Calculated properties

Formula & Symmetry & Case & Method & Result \\
\hline
Ta2O5 & Cmmm & -1.2% biaxial strain in the (010) plane & GGA-PBEsol & hole mass (harmonic mean over directions) 2.101 m_e; energy relative to the unstrained cell 7.034 meV/atom; mean in-plane stress, positive in tension -6.601 GPa \\
GeScSbS₄ & R3m & - & rVV10 & hole mass (harmonic mean over directions) 0.451 m_e \\
Ga₅AlN₆ & R3 & - & GGA-PBEsol & hole mass (harmonic mean over directions) 0.472 m_e \\
Na₂NbBiO₆ & R3̄ & - & PW91 & hole mass (harmonic mean over directions) 3.937 m_e \\